{"formula": "Mn2CrGeN", "sg": "I4/mcm", "case": "(100) surface, 10.3 Å film", "xc": "HSE06", "remark": "doubtful: it includes the strain energy of another functional's geometry", "surface energy per unit area [J m-2]": 0.64}
{"formula": "(100)-oriented LaCoAl surface", "sg": "P21/c", "case": "thickness t = 9.4 Å", "xc": "HSE06", "remark": "doubtful: it includes the strain energy of another functional's geometry", "surface energy per unit area [J m-2]": 0.94}
{"formula": "(010)-oriented PdCu4 surface", "sg": "C2/m", "case": "thickness t = 7.3 Å", "xc": "mBEEF", "remark": "doubtful: it includes the strain energy of another functional's geometry", "surface energy per unit area [J m-2]": 1.41}
{"formula": "MnFeAl", "sg": "P4/nmm", "case": "(100) surface, 7.0 Å film", "xc": "r2SCAN", "surface energy per unit area [J m-2]": 2.04}
{"formula": "(101)-oriented YSc4Pd5 surface", "sg": "P4/mmm", "case": "thickness t = 6.5 Å", "xc": "r2SCAN", "surface energy per unit area [J m-2]": 1.61}
{"formula": "(110)-oriented PbSn2SSe2 surface", "sg": "I4/mmm", "case": "thickness t = 8.9 Å", "xc": "HSE06", "remark": "doubtful: it includes the strain energy of another functional's geometry", "surface energy per unit area [J m-2]": 0.20}
{"formula": "(001)-oriented CaZnP surface", "sg": "C2/m", "case": "thickness t = 12.5 Å", "xc": "PBEsol", "surface energy per unit area [J m-2]": 0.54}
{"formula": "(11-20)-oriented PtPdNi2 surface", "sg": "R-3m", "case": "thickness t = 6.7 Å", "xc": "EAM (force field)", "surface energy per unit area [J m-2]": 2.16}
{"formula": "(001)-oriented OsSi2 surface", "sg": "Cmce", "case": "thickness t = 10.3 Å", "xc": "r2SCAN", "surface energy per unit area [J m-2]": 2.19}
{"formula": "MgHfNiZn", "sg": "F-43m", "case": "(110) surface, 8.9 Å film", "xc": "HISS+SOC", "remark": "doubtful: it includes the strain energy of another functional's geometry", "surface energy per unit area [J m-2]": 1.55}
{"formula": "Sr2GdO4", "sg": "Pbam", "case": "(100) surface, 6.1 Å film", "xc": "SevenNet-0 (machine-learned potential)", "surface energy per unit area [J m-2]": 1.02}
{"formula": "(010)-oriented ScPtGa surface", "sg": "Pnma", "case": "thickness t = 8.7 Å", "xc": "PET-MAD-S 1.6 (machine-learned potential)", "surface energy per unit area [J m-2]": 1.73}
{"formula": "(100)-oriented Ru2CuAl6 surface", "sg": "C2/m", "case": "thickness t = 12.5 Å", "xc": "PBEsol", "surface energy per unit area [J m-2]": 1.73}
{"formula": "(100)-oriented TaW2B4 surface", "sg": "Immm", "case": "thickness t = 7.7 Å", "xc": "rev-vdW-DF2", "remark": "doubtful: it includes the strain energy of another functional's geometry", "surface energy per unit area [J m-2]": 3.49}
{"formula": "(10-10)-oriented Tl2ZrF6 surface", "sg": "P-3m1", "case": "thickness t = 5.3 Å", "xc": "PET-OMAD-S (machine-learned potential)", "surface energy per unit area [J m-2]": 0.14}
{"formula": "(010)-oriented MgCuInTe3 surface", "sg": "Cm", "case": "thickness t = 8.9 Å", "xc": "MS0", "remark": "doubtful: it includes the strain energy of another functional's geometry", "surface energy per unit area [J m-2]": 0.33}
{"formula": "(11-20)-oriented NiAs-type NbS surface", "sg": "P63/mmc", "case": "thickness t = 8.1 Å", "xc": "HSE06", "remark": "doubtful: it includes the strain energy of another functional's geometry", "surface energy per unit area [J m-2]": 1.21}
{"formula": "(11-20)-oriented ordered ZnS0.25Se0.5Te0.25 surface", "sg": "R3m", "case": "thickness t = 6.0 Å", "xc": "vdW-DF3-opt2", "remark": "doubtful: it includes the strain energy of another functional's geometry", "surface energy per unit area [J m-2]": 0.46}
{"formula": "(110)-oriented SrMg3La2 surface", "sg": "P4/mmm", "case": "thickness t = 11.3 Å", "xc": "HSE06", "remark": "doubtful: it includes the strain energy of another functional's geometry", "surface energy per unit area [J m-2]": 0.70}
{"formula": "(11-20)-oriented Al2B2P3Sb surface", "sg": "R3m", "case": "thickness t = 9.1 Å", "xc": "LDA", "remark": "doubtful: it includes the strain energy of another functional's geometry", "surface energy per unit area [J m-2]": 1.01}
{"formula": "(11-20)-oriented beta-Nb2C surface", "sg": "P-31m", "case": "thickness t = 10.8 Å", "xc": "HISS", "remark": "doubtful: it includes the strain energy of another functional's geometry", "surface energy per unit area [J m-2]": 3.67}
{"formula": "Nb2VAu", "sg": "P4/mmm", "case": "(110) surface, 11.4 Å film", "xc": "PBEsol", "surface energy per unit area [J m-2]": 2.06}
{"formula": "(0001)-oriented Sc4Co2Cu surface", "sg": "R-3m", "case": "thickness t = 7.0 Å", "xc": "r²SCAN+rVV10", "surface energy per unit area [J m-2]": 1.28}
{"formula": "(11-20)-oriented TaWMo2C4 surface", "sg": "P3m1", "case": "thickness t = 5.8 Å", "xc": "r2SCAN", "surface energy per unit area [J m-2]": 3.46}